crystal	symmetry	case	functional	calculated band gap [eV]	experiment
ordered AlP0.5As0.25Sb0.25	I-4	-	LAK	1.87	-
BaAl2Si2	P-3m1	-	HISS+SOC	0.00	-
Cd3Pb2STe4	R3m	-	r2SCANh+SOC	0.89	-
Li2PbGeSe2S2	Fmm2	-	HSE06	2.69	-
BeAg2SnSe4	I-42m	on the lattice of BeAg2SnS4	PBEsol	0.00	-
Sn2Ge3C	Cm	-	r2SCAN	0.00	-
BeTe	F-43m	+4.5% shear strain between [110] and [001]	DD-RSH-CAM	2.70	unstrained BeTe (zinc blende, F-43m): band gap = 2.8 eV (300 K, indirect, optical reflection)
Cr3N2	R-3m	-2.4% uniaxial strain along [1-100]	HSE06	0.00	-